Calculated properties

Si_2Ge≡Ge• dangling bond with added F, near the SiO2/relaxed Si0.75Ge0.25(001) interface, 0.9 angstroms inside the Si0.75Ge0.25 from interface 1 by TASK (remark: one site in one model; one charge is only metastable; a lower structure may be missing; the passivant doesn't stay bonded at the defect; the defect moves or rebonds away from this site; the same calculation in HSE06 missed its lab check) → transition level above valence band of Si0.75Ge0.25 (0/-1) 1.62 eV, transition level above valence band of Si0.75Ge0.25 (0/-2) 1.48 eV, transition level above valence band of Si0.75Ge0.25 (-1/-2) 1.34 eV